DFT results

r2SCAN run on amorphous InGaZnO4 cooled from the melt at 3 K/ps, O atom (bonded to 2 Ga and 1 Zn; 2.75 Å from the defect) at an O vacancy holding two H (charge 0; as two H on metals; the missing O was bonded to 1 In, 1 Ga and 2 Zn; nearest metals Ga at 1.9 Å, Zn at 2.2 Å, In at 2.4 Å, Zn at 2.5 Å and Ga at 3.5 Å) (remark: such values missed their lab check; a learned potential made the glass) finished: ¹⁷O QCC (C_Q) = 4.59 MHz, EFG tensor asymmetry = 0.69